DFT results

monoclinic zirconium(IV) oxide, indium-for-zirconium substitution (InZr), charge +1, spin 1, about C1 symmetry, nucleus: O with 3 Zr at 2.10 to 2.17 Å and 1 O at 2.32 Å, 5.07 Å from the atom with the most spin by PBEsol on HSE06 geometries (remark: a lower, rearranged state exists) -> ¹⁷O A_iso -15.4 MHz, ¹⁷O anisotropic hfi parameter (A∥ − a)/2 -22.9 MHz, eQV_zz/h at the ¹⁷O nucleus -4.48 MHz, N↑ − N↓ in the atom's Voronoi cell 0.300 electrons